First-principles data

FeB-type SiTi (Pnma) by MGGAC → density of states within about 0.2 eV of the Fermi level 0.260 states/eV per atom
Al<sub>3</sub>BP<sub>4</sub> (P6<sub>3</sub>mc) by PET-OMat-S (machine-learned potential) → volume 18 Å³ per atom
Al<sub>3</sub>Ti<sub>4</sub> (P6/mmm) by LDA → volume 15 Å³ per atom
PRh<sub>4</sub>Si (R-3m) by PBEsol → resistivity at 300 K 6 μΩ cm